First-principles data

We ran DFT-r2SCAN on Sr6MgZn2 intermetallic in #71 and found that its distance between nearest zinc atoms is 2.59 Å, its Sr–Zn nearest-neighbor distance is 3.27 Å and its Sr–Mg nearest-neighbor distance is 3.62 Å.
We ran DFT-r2SCAN on Sr4Bi2O9 in P21/c and found that its ∂E_g/∂p is 43.7 meV/GPa, its calculated band gap volume deformation potential is -4.60 eV, its calculated hydrostatic deformation potential of the lowest direct gap (dE/d ln V) is -4.34 eV and its bulk modulus of elasticity is 105 GPa.
When Sr2ScNbO6 in P21/c is calculated with DFT-r2SCAN, the ∂E_g/∂p is 16.9 meV/GPa, the calculated band gap volume deformation potential is -2.74 eV, the calculated hydrostatic deformation potential of the lowest direct gap (dE/d ln V) is -2.81 eV and the bulk modulus of elasticity is 162 GPa.
We ran DFT-r2SCAN on Ag2MnSnS4 in Pmn21 and found that its Curie-Weiss temperature θ_CW is -34 K.